When the oxidation reaction between aqueous ethaneperoxoic acid and the silicon-germanium bond of Si(OSiH3)(GeH3)2-GeH3 (cluster representation of SiGe with its native oxide on top) (concerted oxidation with 3 additional explicit waters, etchant concentration 1 mol L⁻¹) is calculated with LC-ωPBE-D3(BJ)/SMD//B3LYP-D4 (remark: this method missed its lab check; the change with temperature is unreliable; ωB97M-V's barriers for Ge and SiGe are far above those from measured etch rates), the log10 of the Eyring rate per bond in s⁻¹ (80 °C, 1 mol/L of etchant) is -6.2.

When purple plague (AuAl2) (Fm-3m) is calculated with r2SCAN + Boltzmann transport with electron-phonon scattering (remark: this method missed its lab check), the phonon-limited resistivity at 295 K is 5.92 μΩ cm and the electron mean free path at 295 K, as ρλ over the phonon-limited resistivity is 17.2 nm.

We ran RPBE//r2SCAN+rVV10 on the reaction Cu* + 2 HCl(g) + 2 NH3(g) → CuCl2(NH3)2(g) + H2(g) at the added Cu atom (originally bonded to 3 Cu) on Cu(111) slab with an adatom (1.37 nm² supercell) (remark: not checked against measurements) and found that its overall reaction energy per atom removed is -1.22 eV.

When SiBrI3 adsorbed on Si-terminated tetragonal MoSi2(112) is calculated with detailed balance with unit sticking on r2SCAN+rVV10//rev-vdW-DF2 (remark: the same calculation in rev-vdW-DF2 missed its lab check on binding energies), the log10 of the desorption rate constant in s⁻¹ (200 °C) is 9.3, the log10 of the desorption rate constant in s⁻¹ (300 °C) is 10.6 and the log10 of the desorption rate constant in s⁻¹ (400 °C) is 11.5.